Relaxed structures from a DFT study of Y on C's site in C (Fd-3m)

They can include metastable forms and reference structures, such as a clean host or a free molecule. Learned potentials proposed many of the starting structures, and made any amorphous part.

A periodic cell (C215Y, charge +1, net moment 2 μB), relaxed in HSE06:
216
Lattice="0 0 10.6793 0 -10.6793 0 10.6793 0 0" pbc="T T T"
C 4 -10.261 0.42
C 0.444 -10.236 0.444
C 7.565 -10.236 0.443
C 2.228 -8.456 0.429
C 5.811 -8.45 0.418
C 9.338 -8.456 0.44
C 0.393 -6.665 0.39
C 4.006 -6.675 0.427
C 7.567 -6.674 0.438
C 5.786 -4.894 0.443
C 9.331 -4.886 0.433
C 2.217 -4.837 0.384
C 0.436 -3.101 0.433
C 4.006 -3.107 0.438
C 7.562 -3.112 0.442
C 2.222 -1.337 0.439
C 5.786 -1.336 0.443
C 9.341 -1.332 0.442
C 3.13 -9.375 1.309
C 6.682 -9.348 1.331
C 10.23 -9.349 1.332
C 1.286 -7.558 1.272
C 4.923 -7.582 1.306
C 8.452 -7.565 1.33
C 6.68 -5.782 1.331
C 10.207 -5.773 1.317
C 3.105 -5.727 1.263
C 1.323 -3.975 1.315
C 4.899 -3.998 1.33
C 8.45 -3.998 1.329
C 3.115 -2.221 1.33
C 6.676 -2.222 1.331
C 10.227 -2.221 1.329
C 1.332 -0.452 1.333
C 4.898 -0.453 1.331
C 8.452 -0.446 1.331
C 1.937 -6.378 1.881
C 4.144 -8.595 2.085
C 2.221 -10.252 2.226
C 5.809 -10.261 2.229
C 9.337 -10.242 2.224
C 0.432 -8.459 2.23
C 7.567 -8.457 2.222
C 5.802 -6.675 2.223
C 9.336 -6.673 2.218
C 4.004 -4.876 2.225
C 7.57 -4.888 2.222
C 0.394 -4.843 2.203
C 2.221 -3.104 2.217
C 5.791 -3.107 2.223
C 9.333 -3.104 2.221
C 0.436 -1.341 2.222
C 4.006 -1.337 2.223
C 7.568 -1.339 2.224
C 1.277 -9.422 3.139
C 4.92 -9.375 3.099
C 8.452 -9.349 3.114
C 6.684 -7.564 3.115
C 10.222 -7.57 3.11
C 8.456 -5.782 3.113
C 1.277 -5.727 3.073
C 4.966 -5.727 3.123
C 3.12 -3.989 3.109
C 6.702 -3.977 3.113
C 10.212 -3.983 3.111
C 1.331 -2.225 3.113
C 4.899 -2.221 3.114
C 8.451 -2.224 3.114
C 3.113 -0.455 3.116
C 6.687 -0.459 3.113
C 10.204 -0.475 3.116
Y 2.955 -7.382 3.272
C 0.39 -10.292 4.004
C 4.003 -10.252 4.009
C 7.566 -10.24 4.005
C 5.8 -8.456 4.001
C 9.336 -8.463 4.007
C 0.431 -6.69 3.992
C 7.574 -6.672 4.007
C 2.238 -4.876 3.991
C 9.344 -4.892 4.002
C 5.845 -4.838 4.012
C 0.441 -3.113 4.002
C 4.012 -3.104 4.008
C 7.577 -3.104 4.005
C 2.221 -1.343 4.008
C 5.79 -1.337 4.006
C 9.331 -1.349 4.005
C 1.988 -8.759 4.242
C 4.348 -6.379 4.292
C 10.211 -9.363 4.903
C 6.679 -9.348 4.897
C 1.283 -7.625 4.946
C 4.957 -7.558 4.943
C 8.456 -7.567 4.897
C 6.706 -5.771 4.907
C 10.236 -5.788 4.892
C 1.335 -4.005 4.893
C 4.914 -3.976 4.905
C 8.461 -4.001 4.897
C 3.116 -2.225 4.898
C 6.681 -2.22 4.898
C 10.23 -2.231 4.897
C 1.322 -0.473 4.907
C 4.896 -0.452 4.897
C 8.45 -0.451 4.898
C 3.09 -9.423 4.952
C 3.155 -5.727 4.952
C 2.225 -10.293 5.839
C 5.785 -10.236 5.785
C 9.333 -10.244 5.791
C 0.4 -8.47 5.829
C 3.999 -8.459 5.797
C 7.569 -8.458 5.79
C 2.236 -6.69 5.798
C 5.839 -6.665 5.836
C 9.344 -6.679 5.788
C 0.449 -4.9 5.78
C 7.58 -4.887 5.792
C 4.026 -4.843 5.835
C 2.227 -3.113 5.788
C 5.796 -3.101 5.793
C 9.347 -3.117 5.786
C 0.438 -1.348 5.791
C 4.006 -1.341 5.793
C 7.565 -1.334 5.787
C 1.326 -9.363 6.698
C 8.451 -9.35 6.68
C 4.897 -9.349 6.678
C 3.119 -7.57 6.687
C 6.699 -7.566 6.698
C 10.213 -7.572 6.695
C 1.337 -5.788 6.672
C 4.912 -5.773 6.702
C 8.461 -5.783 6.678
C 3.118 -3.983 6.696
C 6.682 -4 6.679
C 10.236 -4.007 6.672
C 1.332 -2.231 6.678
C 4.9 -2.221 6.681
C 8.455 -2.225 6.676
C 3.113 -0.475 6.704
C 10.23 -0.452 6.678
C 6.675 -0.445 6.677
C 0.438 -10.244 7.575
C 4.005 -10.242 7.571
C 7.562 -10.237 7.567
C 2.221 -8.463 7.572
C 5.789 -8.456 7.57
C 9.333 -8.458 7.575
C 0.441 -6.679 7.564
C 4.011 -6.673 7.573
C 7.576 -6.674 7.574
C 2.227 -4.892 7.565
C 5.796 -4.886 7.577
C 9.346 -4.894 7.562
C 0.443 -3.117 7.562
C 4.008 -3.104 7.576
C 7.567 -3.112 7.567
C 2.224 -1.349 7.578
C 5.786 -1.333 7.567
C 9.342 -1.337 7.566
C 10.231 -5.783 8.447
C 1.332 -4.001 8.447
C 10.228 -9.35 8.458
C 3.115 -9.349 8.457
C 6.676 -9.348 8.456
C 1.332 -7.567 8.452
C 4.899 -7.565 8.457
C 8.452 -7.566 8.456
C 3.116 -5.782 8.452
C 6.681 -5.781 8.458
C 4.9 -3.998 8.458
C 8.455 -4.003 8.453
C 3.115 -2.224 8.457
C 6.676 -2.223 8.456
C 10.232 -2.225 8.453
C 1.331 -0.451 8.459
C 4.897 -0.446 8.457
C 8.453 -0.447 8.456
C 2.224 -10.24 9.342
C 5.786 -10.236 9.343
C 9.342 -10.237 9.346
C 0.439 -8.457 9.339
C 4.007 -8.457 9.341
C 7.569 -8.455 9.339
C 2.222 -6.672 9.334
C 5.79 -6.674 9.341
C 9.334 -6.674 9.332
C 0.437 -4.887 9.328
C 4.007 -4.888 9.338
C 7.565 -4.892 9.344
C 2.223 -3.103 9.331
C 5.787 -3.112 9.346
C 9.342 -3.112 9.341
C 0.441 -1.334 9.344
C 4.004 -1.339 9.34
C 7.564 -1.334 9.344
C 1.332 -9.347 10.23
C 4.898 -9.348 10.227
C 8.452 -9.348 10.232
C 3.114 -7.564 10.224
C 6.688 -7.566 10.22
C 10.21 -7.566 10.209
C 1.322 -5.77 10.202
C 4.898 -5.781 10.228
C 8.45 -5.781 10.227
C 3.116 -3.977 10.206
C 6.675 -4.002 10.233
C 10.229 -4 10.226
C 1.331 -2.22 10.227
C 4.898 -2.222 10.232
C 8.453 -2.223 10.232
C 3.116 -0.459 10.221
C 6.675 -0.445 10.234
C 10.231 -0.445 10.234

A periodic cell (C215Y, charge +2, net moment 1 μB), relaxed in HSE06:
216
Lattice="0 0 10.6793 0 -10.6793 0 10.6793 0 0" pbc="T T T"
C 1.875 -4.593 0.146
C 4.292 -7.003 0.172
C 0.438 -10.233 0.445
C 4.007 -10.241 0.443
C 7.575 -10.243 0.444
C 5.838 -8.508 0.436
C 9.341 -8.458 0.445
C 0.425 -6.673 0.448
C 7.574 -6.679 0.442
C 9.334 -4.888 0.442
C 0.385 -3.056 0.432
C 7.565 -3.108 0.447
C 2.217 -1.322 0.441
C 5.787 -1.331 0.447
C 9.331 -1.32 0.443
C 2.222 -8.47 0.45
C 5.804 -4.904 0.457
C 3.991 -3.093 0.456
Y 3.243 -5.617 1.17
C 3.115 -9.353 1.336
C 6.7 -9.368 1.338
C 10.22 -9.355 1.337
C 4.947 -7.629 1.334
C 8.457 -7.567 1.336
C 6.69 -5.787 1.34
C 10.221 -5.781 1.335
C 8.453 -3.998 1.336
C 1.264 -3.949 1.326
C 3.11 -2.207 1.338
C 6.694 -2.202 1.337
C 10.207 -2.196 1.337
C 1.33 -0.439 1.336
C 4.898 -0.443 1.337
C 8.455 -0.441 1.336
C 1.303 -7.594 1.352
C 4.948 -3.952 1.37
C 2.221 -10.236 2.228
C 5.791 -10.238 2.228
C 9.339 -10.237 2.226
C 0.417 -8.479 2.224
C 4.003 -8.472 2.229
C 7.571 -8.458 2.227
C 5.804 -6.672 2.226
C 9.34 -6.675 2.228
C 0.425 -4.895 2.226
C 7.574 -4.889 2.232
C 2.226 -3.096 2.221
C 5.833 -3.063 2.246
C 9.338 -3.105 2.227
C 0.439 -1.326 2.226
C 4.007 -1.323 2.232
C 7.574 -1.322 2.229
C 2.087 -6.815 2.369
C 4.292 -4.619 2.556
C 1.33 -9.351 3.12
C 4.898 -9.349 3.12
C 8.456 -9.344 3.119
C 3.1 -7.595 3.149
C 6.681 -7.568 3.121
C 10.225 -7.567 3.12
C 1.303 -5.799 3.147
C 8.457 -5.783 3.12
C 6.701 -3.992 3.133
C 10.227 -3.999 3.118
C 1.33 -2.218 3.119
C 4.905 -2.196 3.132
C 8.458 -2.216 3.12
C 3.114 -0.44 3.12
C 6.681 -0.439 3.121
C 10.232 -0.441 3.119
C 4.947 -5.781 3.182
C 3.121 -3.959 3.176
C 0.442 -10.234 4.008
C 4.005 -10.235 4.012
C 7.567 -10.23 4.008
C 2.226 -8.48 4.034
C 5.785 -8.454 4.008
C 9.342 -8.455 4.008
C 0.417 -6.671 4.032
C 4.003 -6.676 4.025
C 7.571 -6.674 4.011
C 2.222 -4.897 4.023
C 9.341 -4.891 4.011
C 0.443 -3.112 4.006
C 7.577 -3.103 4.016
C 2.223 -1.327 4.01
C 5.793 -1.32 4.016
C 9.346 -1.33 4.007
C 5.838 -4.882 4.062
C 4.017 -3.062 4.058
C 3.113 -9.356 4.909
C 6.677 -9.343 4.896
C 10.233 -9.343 4.896
C 1.33 -7.567 4.904
C 4.898 -7.566 4.902
C 8.456 -7.566 4.897
C 3.115 -5.783 4.907
C 6.7 -5.785 4.921
C 10.22 -5.784 4.909
C 1.331 -4 4.9
C 4.908 -3.99 4.925
C 8.458 -3.998 4.901
C 3.112 -2.199 4.918
C 6.679 -2.217 4.902
C 10.233 -2.22 4.895
C 1.331 -0.441 4.897
C 4.898 -0.438 4.901
C 8.456 -0.441 4.897
C 2.224 -10.236 5.79
C 5.787 -10.232 5.785
C 9.344 -10.231 5.784
C 0.442 -8.454 5.787
C 4.005 -8.458 5.788
C 7.567 -8.454 5.783
C 2.221 -6.675 5.789
C 5.791 -6.675 5.791
C 9.339 -6.673 5.79
C 0.438 -4.891 5.787
C 4.007 -4.89 5.794
C 7.575 -4.89 5.797
C 2.222 -3.106 5.789
C 5.792 -3.104 5.799
C 9.343 -3.109 5.784
C 0.442 -1.329 5.782
C 4.006 -1.322 5.796
C 7.567 -1.329 5.787
C 1.331 -9.343 6.674
C 4.898 -9.348 6.671
C 8.456 -9.344 6.673
C 3.114 -7.566 6.673
C 6.681 -7.567 6.672
C 10.232 -7.565 6.673
C 1.33 -5.782 6.672
C 4.898 -5.783 6.676
C 8.455 -5.783 6.673
C 3.113 -3.998 6.675
C 6.678 -3.999 6.681
C 10.227 -3.998 6.669
C 1.329 -2.215 6.669
C 4.897 -2.218 6.68
C 8.453 -2.22 6.675
C 3.113 -0.44 6.673
C 6.676 -0.443 6.675
C 10.232 -0.44 6.673
C 0.432 -3.102 7.55
C 0.442 -10.229 7.562
C 4.006 -10.242 7.555
C 7.567 -10.234 7.562
C 2.223 -8.456 7.559
C 5.793 -8.463 7.552
C 9.346 -8.454 7.562
C 0.439 -6.672 7.559
C 4.007 -6.678 7.556
C 7.574 -6.676 7.555
C 2.217 -4.888 7.554
C 5.787 -4.894 7.563
C 9.331 -4.89 7.553
C 4.002 -3.108 7.562
C 7.562 -3.11 7.566
C 2.22 -1.32 7.553
C 5.785 -1.334 7.566
C 9.341 -1.329 7.561
C 3.112 -9.365 8.432
C 6.679 -9.349 8.45
C 4.905 -7.578 8.429
C 8.458 -7.567 8.448
C 3.11 -5.785 8.439
C 6.694 -5.784 8.434
C 10.207 -5.783 8.428
C 1.315 -3.989 8.424
C 8.447 -3.998 8.449
C 3.111 -2.199 8.432
C 10.226 -2.216 8.448
C 1.329 -0.437 8.448
C 10.233 -9.342 8.452
C 1.33 -7.566 8.451
C 4.894 -4.001 8.454
C 6.673 -2.223 8.455
C 4.897 -0.448 8.451
C 8.453 -0.442 8.452
C 2.222 -10.236 9.339
C 5.792 -10.246 9.337
C 9.344 -10.231 9.341
C 0.443 -8.453 9.345
C 4.017 -8.504 9.295
C 7.577 -8.463 9.336
C 2.226 -6.667 9.329
C 5.833 -6.693 9.296
C 9.338 -6.674 9.338
C 0.385 -4.879 9.288
C 3.991 -4.903 9.326
C 7.565 -4.894 9.341
C 2.201 -3.058 9.291
C 5.781 -3.115 9.348
C 9.327 -3.103 9.335
C 0.432 -1.317 9.335
C 4.002 -1.33 9.34
C 7.562 -1.333 9.343
C 4.908 -9.371 10.223
C 1.331 -9.347 10.232
C 8.458 -9.348 10.231
C 3.121 -7.623 10.192
C 6.701 -7.579 10.224
C 10.227 -7.565 10.232
C 1.264 -5.773 10.181
C 4.948 -5.816 10.184
C 8.453 -5.783 10.231
C 6.675 -4.002 10.234
C 10.2 -3.987 10.22
C 3.075 -3.943 10.176
C 1.315 -2.192 10.221
C 4.894 -2.221 10.234
C 8.447 -2.217 10.231
C 3.113 -0.442 10.231
C 6.678 -0.448 10.232
C 10.227 -0.436 10.231

A periodic cell (C215Y, charge +1), relaxed in HSE06:
216
Lattice="0 0 10.6793 0 -10.6793 0 10.6793 0 0" pbc="T T T"
Y 4.005 -6.675 0.119
C 0.411 -10.269 0.447
C 3.997 -10.246 0.447
C 7.576 -10.246 0.448
C 2.145 -8.535 0.448
C 9.339 -8.458 0.445
C 0.433 -6.682 0.447
C 7.577 -6.667 0.447
C 9.35 -4.891 0.445
C 5.865 -4.814 0.448
C 0.434 -3.104 0.448
C 4.013 -3.103 0.447
C 7.599 -3.081 0.447
C 2.221 -1.34 0.445
C 5.789 -1.33 0.445
C 9.345 -1.335 0.445
C 5.808 -8.478 0.479
C 2.202 -4.871 0.479
C 3.111 -9.364 1.34
C 6.7 -9.369 1.335
C 10.224 -9.353 1.337
C 1.315 -7.569 1.34
C 8.458 -7.565 1.338
C 6.694 -5.78 1.34
C 10.231 -5.784 1.338
C 1.31 -3.98 1.335
C 4.899 -3.985 1.34
C 8.465 -3.997 1.337
C 3.114 -2.221 1.338
C 6.683 -2.214 1.337
C 10.23 -2.22 1.335
C 1.327 -0.455 1.337
C 4.896 -0.449 1.338
C 8.459 -0.45 1.335
C 5.041 -7.71 1.528
C 2.969 -5.639 1.528
C 2.219 -10.244 2.229
C 5.787 -10.243 2.232
C 9.342 -10.238 2.228
C 0.436 -8.46 2.229
C 7.574 -8.456 2.232
C 9.345 -6.675 2.228
C 0.436 -4.893 2.232
C 7.574 -4.889 2.229
C 2.223 -3.106 2.232
C 5.791 -3.105 2.229
C 9.348 -3.111 2.228
C 0.442 -1.338 2.228
C 4.005 -1.335 2.228
C 7.568 -1.332 2.228
C 4.017 -8.488 2.27
C 2.192 -6.663 2.27
C 5.818 -6.686 2.27
C 3.993 -4.861 2.27
C 4.888 -9.377 3.148
C 1.332 -9.348 3.116
C 8.456 -9.347 3.117
C 3.111 -7.568 3.129
C 6.708 -7.558 3.148
C 10.228 -7.566 3.12
C 1.302 -5.792 3.148
C 4.899 -5.781 3.129
C 8.461 -5.783 3.12
C 3.122 -3.972 3.148
C 6.678 -4.002 3.116
C 10.233 -4.002 3.117
C 1.333 -2.224 3.117
C 4.897 -2.219 3.12
C 8.456 -2.223 3.115
C 3.113 -0.451 3.12
C 6.677 -0.446 3.117
C 10.233 -0.447 3.115
C 4.005 -10.253 4.021
C 0.442 -10.238 4.003
C 7.565 -10.234 4.005
C 2.221 -8.458 4.009
C 5.789 -8.459 4.016
C 9.342 -8.457 4.006
C 0.427 -6.675 4.021
C 4.005 -6.675 4.01
C 7.583 -6.675 4.021
C 2.221 -4.891 4.016
C 5.789 -4.891 4.009
C 9.347 -4.892 4.006
C 0.445 -3.115 4.005
C 4.005 -3.097 4.021
C 7.568 -3.112 4.003
C 2.222 -1.337 4.006
C 5.788 -1.333 4.006
C 9.345 -1.335 4.004
C 3.111 -9.352 4.896
C 6.676 -9.346 4.897
C 10.23 -9.348 4.891
C 1.327 -7.568 4.896
C 4.896 -7.566 4.896
C 8.46 -7.564 4.9
C 3.114 -5.783 4.896
C 6.683 -5.781 4.896
C 10.229 -5.785 4.9
C 1.334 -4.004 4.897
C 4.898 -3.997 4.896
C 8.459 -4.001 4.891
C 3.116 -2.219 4.9
C 6.678 -2.221 4.891
C 10.235 -2.225 4.892
C 4.894 -0.451 4.9
C 1.332 -0.449 4.891
C 8.454 -0.445 4.892
C 2.219 -10.243 5.777
C 5.786 -10.235 5.783
C 9.341 -10.236 5.781
C 0.436 -8.46 5.777
C 4.003 -8.458 5.78
C 7.565 -8.456 5.783
C 2.221 -6.676 5.78
C 5.789 -6.673 5.78
C 9.345 -6.675 5.78
C 0.445 -4.893 5.783
C 4.007 -4.891 5.78
C 7.574 -4.889 5.777
C 2.224 -3.115 5.783
C 5.791 -3.106 5.777
C 9.348 -3.113 5.781
C 0.443 -1.338 5.781
C 4.005 -1.335 5.78
C 7.567 -1.332 5.781
C 1.322 -9.357 6.657
C 4.892 -9.348 6.669
C 8.45 -9.345 6.671
C 3.109 -7.571 6.661
C 6.678 -7.562 6.669
C 10.221 -7.568 6.661
C 1.332 -5.788 6.669
C 4.901 -5.778 6.661
C 8.468 -5.781 6.661
C 3.118 -4.002 6.669
C 6.688 -3.992 6.657
C 10.239 -4.004 6.671
C 1.334 -2.23 6.671
C 4.899 -2.212 6.661
C 8.459 -2.221 6.669
C 3.111 -0.458 6.661
C 6.676 -0.44 6.671
C 10.231 -0.449 6.669
C 4.002 -10.26 7.538
C 2.206 -8.473 7.532
C 0.42 -6.678 7.538
C 4.005 -6.675 7.545
C 7.59 -6.671 7.538
C 5.804 -4.876 7.532
C 4.008 -3.09 7.538
C 0.436 -10.243 7.557
C 7.562 -10.232 7.562
C 5.785 -8.454 7.562
C 9.337 -8.459 7.557
C 2.225 -4.895 7.562
C 9.353 -4.89 7.557
C 0.448 -3.117 7.562
C 7.574 -3.106 7.557
C 2.221 -1.343 7.557
C 5.789 -1.327 7.557
C 9.345 -1.335 7.56
C 3.092 -9.404 8.397
C 10.216 -9.357 8.443
C 1.276 -7.588 8.397
C 4.883 -7.553 8.436
C 8.457 -7.564 8.448
C 3.127 -5.796 8.436
C 6.734 -5.762 8.397
C 10.233 -5.786 8.448
C 8.474 -3.992 8.443
C 4.918 -3.946 8.397
C 3.116 -2.223 8.448
C 6.687 -2.206 8.443
C 1.323 -0.464 8.443
C 4.894 -0.447 8.448
C 6.671 -9.34 8.456
C 1.339 -4.009 8.456
C 10.237 -2.227 8.45
C 8.452 -0.443 8.45
C 2.202 -10.272 9.33
C 5.782 -10.233 9.343
C 9.335 -10.24 9.34
C 0.408 -8.477 9.33
C 3.965 -8.528 9.29
C 7.564 -8.452 9.343
C 2.151 -6.714 9.29
C 9.345 -6.675 9.34
C 5.858 -6.635 9.29
C 0.446 -4.898 9.343
C 7.602 -4.872 9.33
C 4.045 -4.821 9.29
C 2.228 -3.116 9.343
C 5.808 -3.078 9.33
C 9.354 -3.109 9.34
C 0.439 -1.344 9.34
C 4.005 -1.335 9.34
C 7.571 -1.326 9.34
C 2.757 -7.923 9.951
C 5.253 -5.426 9.951
C 1.266 -9.413 10.227
C 4.882 -9.358 10.242
C 8.452 -9.347 10.234
C 6.688 -7.552 10.242
C 10.223 -7.572 10.231
C 1.322 -5.797 10.242
C 8.466 -5.778 10.231
C 3.128 -3.991 10.242
C 10.237 -4.002 10.234
C 6.744 -3.936 10.227
C 1.332 -2.227 10.234
C 4.902 -2.213 10.231
C 8.47 -2.21 10.232
C 3.108 -0.456 10.231
C 10.219 -0.46 10.232
C 6.678 -0.443 10.234

A periodic cell (C215Y, charge -1), relaxed in HSE06:
216
Lattice="0 0 10.6793 0 -10.6793 0 10.6793 0 0" pbc="T T T"
C 0.42 -10.26 0.437
C 7.59 -10.26 0.444
C 4.005 -10.242 0.44
C 2.172 -8.508 0.404
C 9.345 -8.458 0.44
C 0.437 -6.675 0.44
Y 4.005 -6.675 0.441
C 7.573 -6.675 0.44
C 9.345 -4.892 0.44
C 5.838 -4.841 0.404
C 0.419 -3.089 0.444
C 4.005 -3.107 0.44
C 7.59 -3.089 0.437
C 2.222 -1.335 0.44
C 5.788 -1.335 0.44
C 9.345 -1.335 0.44
C 5.838 -8.508 0.477
C 2.172 -4.841 0.477
C 3.12 -9.354 1.326
C 6.722 -9.392 1.329
C 10.231 -9.35 1.331
C 1.326 -7.56 1.326
C 8.461 -7.568 1.334
C 6.684 -5.789 1.326
C 10.228 -5.781 1.334
C 1.288 -3.957 1.329
C 4.89 -3.995 1.326
C 8.458 -3.999 1.331
C 3.112 -2.219 1.334
C 6.68 -2.221 1.331
C 10.223 -2.214 1.331
C 4.898 -0.451 1.334
C 8.466 -0.456 1.331
C 1.329 -0.449 1.331
C 5.149 -7.819 1.585
C 2.861 -5.53 1.585
C 5.795 -10.255 2.231
C 2.226 -10.235 2.22
C 9.348 -10.238 2.224
C 0.444 -8.454 2.22
C 7.586 -8.465 2.231
C 9.345 -6.675 2.223
C 0.424 -4.884 2.231
C 7.566 -4.896 2.22
C 2.215 -3.094 2.231
C 5.784 -3.114 2.22
C 9.342 -3.111 2.224
C 0.441 -1.332 2.224
C 4.005 -1.335 2.223
C 7.569 -1.338 2.224
C 4.041 -8.508 2.274
C 5.838 -6.711 2.274
C 2.172 -6.639 2.274
C 3.969 -4.841 2.274
C 8.463 -9.35 3.116
C 1.337 -9.343 3.108
C 3.12 -7.56 3.12
C 10.231 -7.565 3.116
C 4.89 -5.789 3.12
C 8.458 -5.784 3.116
C 6.673 -4.007 3.108
C 10.226 -3.999 3.116
C 1.329 -2.216 3.116
C 4.895 -2.221 3.116
C 8.454 -2.226 3.112
C 6.681 -0.454 3.116
C 3.115 -0.449 3.116
C 10.236 -0.444 3.112
C 4.893 -9.392 3.158
C 6.722 -7.563 3.158
C 1.288 -5.787 3.158
C 3.117 -3.957 3.158
C 4.008 -10.26 4.026
C 0.446 -10.234 4
C 7.568 -10.238 4.004
C 2.226 -8.454 4.001
C 5.795 -8.465 4.021
C 9.348 -8.458 4.004
C 0.419 -6.671 4.026
C 4.005 -6.675 4.008
C 7.59 -6.678 4.026
C 2.215 -4.884 4.021
C 5.784 -4.896 4.001
C 9.342 -4.891 4.004
C 0.442 -3.112 4.004
C 4.002 -3.089 4.026
C 7.564 -3.115 4
C 2.222 -1.332 4.004
C 5.788 -1.338 4.004
C 9.345 -1.335 4.002
C 3.115 -9.35 4.894
C 6.681 -9.35 4.899
C 10.236 -9.346 4.889
C 1.329 -7.565 4.894
C 4.898 -7.568 4.896
C 8.466 -7.565 4.902
C 3.112 -5.781 4.896
C 6.68 -5.784 4.894
C 10.223 -5.785 4.902
C 1.329 -3.999 4.899
C 4.895 -3.999 4.894
C 8.454 -4.003 4.889
C 3.115 -2.214 4.902
C 6.676 -2.226 4.889
C 10.233 -2.224 4.891
C 4.895 -0.456 4.902
C 1.334 -0.444 4.889
C 8.456 -0.446 4.891
C 2.222 -10.238 5.777
C 5.788 -10.238 5.783
C 9.345 -10.236 5.78
C 0.441 -8.458 5.777
C 4.005 -8.458 5.78
C 7.569 -8.458 5.783
C 2.222 -6.675 5.78
C 5.788 -6.675 5.78
C 9.345 -6.675 5.78
C 0.441 -4.891 5.783
C 4.005 -4.892 5.78
C 7.569 -4.891 5.777
C 2.222 -3.111 5.783
C 5.788 -3.111 5.777
C 9.345 -3.113 5.78
C 0.444 -1.335 5.78
C 4.005 -1.335 5.78
C 7.566 -1.335 5.78
C 1.329 -9.35 6.661
C 4.895 -9.35 6.666
C 8.454 -9.346 6.671
C 3.112 -7.568 6.664
C 6.68 -7.565 6.666
C 10.223 -7.565 6.659
C 1.329 -5.784 6.666
C 4.898 -5.781 6.664
C 8.466 -5.785 6.659
C 3.115 -3.999 6.666
C 6.681 -3.999 6.661
C 10.235 -4.003 6.671
C 1.334 -2.226 6.671
C 4.895 -2.214 6.659
C 8.456 -2.224 6.669
C 3.115 -0.456 6.659
C 6.676 -0.444 6.671
C 10.233 -0.446 6.669
C 4.002 -10.26 7.534
C 2.215 -8.465 7.539
C 0.419 -6.678 7.534
C 7.59 -6.671 7.534
C 5.795 -4.884 7.539
C 4.008 -3.089 7.534
C 0.442 -10.238 7.557
C 7.564 -10.234 7.561
C 5.784 -8.454 7.559
C 9.342 -8.458 7.556
C 4.005 -6.675 7.552
C 2.226 -4.895 7.559
C 9.348 -4.891 7.556
C 0.446 -3.115 7.561
C 7.568 -3.112 7.557
C 2.222 -1.338 7.556
C 5.788 -1.332 7.556
C 9.345 -1.335 7.559
C 3.117 -9.392 8.403
C 10.226 -9.35 8.444
C 1.288 -7.563 8.403
C 4.89 -7.56 8.44
C 8.458 -7.565 8.444
C 3.12 -5.789 8.44
C 6.722 -5.787 8.403
C 10.231 -5.784 8.444
C 4.893 -3.957 8.403
C 8.463 -3.999 8.444
C 3.115 -2.221 8.444
C 6.681 -2.216 8.444
C 10.235 -2.226 8.448
C 1.329 -0.454 8.444
C 4.895 -0.449 8.444
C 8.454 -0.444 8.448
C 6.673 -9.343 8.452
C 1.337 -4.007 8.452
C 2.215 -10.255 9.33
C 5.784 -10.235 9.341
C 9.342 -10.238 9.337
C 0.424 -8.465 9.33
C 3.969 -8.508 9.287
C 7.566 -8.454 9.341
C 2.172 -6.711 9.287
C 9.345 -6.675 9.337
C 5.838 -6.639 9.287
C 0.444 -4.895 9.341
C 7.586 -4.884 9.33
C 4.041 -4.841 9.287
C 2.226 -3.114 9.341
C 5.795 -3.094 9.33
C 9.348 -3.111 9.337
C 0.441 -1.338 9.337
C 4.005 -1.335 9.337
C 7.569 -1.332 9.337
C 2.861 -7.819 9.976
C 5.149 -5.531 9.976
C 1.288 -9.392 10.232
C 4.89 -9.354 10.234
C 8.458 -9.35 10.23
C 6.684 -7.56 10.234
C 10.228 -7.568 10.226
C 1.326 -5.789 10.234
C 8.461 -5.781 10.226
C 3.12 -3.995 10.234
C 6.722 -3.957 10.232
C 10.231 -3.999 10.23
C 1.329 -2.221 10.23
C 4.898 -2.219 10.226
C 8.466 -2.214 10.23
C 3.112 -0.451 10.226
C 10.223 -0.456 10.23
C 6.681 -0.449 10.23
